Computed values

Q: What does SevenNet-l3i5 (machine-learned potential) give for a sheet of Nb2TeSSe2 (remark: doubtful: the cell and its end members may not have kept one structure)?
A: The mixing energy relative to isostructural NbSSe and NbTeSe sheets is -20.31 meV atom⁻¹.